Computed values

## Ba2CuGa4Ge3 (P-4m2)
r2SCAN meta-GGA results
electronic density of states at the Fermi level N(E_F): 0.35 per eV per atom